Computed values

At the DD-r2SCAN level, substitutional arsenic on the oxygen site (AsO) in baddeleyite-type HfO$_{2}$ (most favourable atomic arrangement for each defect charge) (remark: not checked against measurements) shows a lowest principal value of the elastic dipole (positive if it expands the crystal) (charge +1, Fermi level at the valence band top) of 5.8 eV, a middle principal value of the elastic dipole (positive if it expands the crystal) (charge +1, Fermi level at the valence band top) of 14.5 eV and a highest principal value of the elastic dipole (positive if it expands the crystal) (charge +1, Fermi level at the valence band top) of 23.5 eV.